According to r²SCAN+rVV10 shifted to the HSE06 gap, Rb₂PbHgCl₆ (R3̄) has a direct-transition absorption onset at α = 1 × 10⁴ cm⁻¹ of 3.36 eV, a calculated onset–gap separation (E_onset − E_gap) of 0.78 eV, a direct-transition absorption onset at α = 10 × 10⁴ cm⁻¹ of 3.36 eV, a direct absorption coefficient at 589 nm of 0.00 per μm and an ideal solar conversion efficiency of a 0.5 micron thick PV cell without phonon-assisted absorption of 1.4 %. According to r²SCAN+rVV10 shifted to the HSE06 gap, Pb₃O₂Br₂ (Pnma) has a direct-transition absorption onset at α = 1 × 10⁴ cm⁻¹ of 3.40 eV, a calculated onset–gap separation (E_onset − E_gap) of 0.23 eV, a direct-transition absorption onset at α = 10 × 10⁴ cm⁻¹ of 4.10 eV, a direct absorption coefficient at 589 nm of 0.00 per μm and an ideal solar conversion efficiency of a 0.5 micron thick PV cell without phonon-assisted absorption of 1.8 %.